Calculated properties

RPBE gives the Pd adatom on Pd-terminated Fe2P-type Pd2Si(11-20) (ideal cut, lowest-energy termination) (remark: not checked against measurements; this ideal face wouldn't be stable in equilibrium; the crystal distorts easily, so it may depend on the cell) a 300 °C effective formation energy referred to the bulk crystal at stoichiometry of -0.03 eV.